DFT results

Compound	Case	Method	Theoretical band gap [eV]
orthorhombic barium hydride	uniaxial strain ε = +2.4% along [100]	DFT (LDA)	2.48